Computed values

When rhombohedral MgInAlO4 [R3m] ([1-100] axis strained uniaxially by +1%) is calculated with PBE+D4, the calculated band gap is 2.66 eV.

When hexagonal Cu2In [P63/mmc] (lattice parameters set to Au2In values) is calculated with WC, the calculated band gap is 0.00 eV.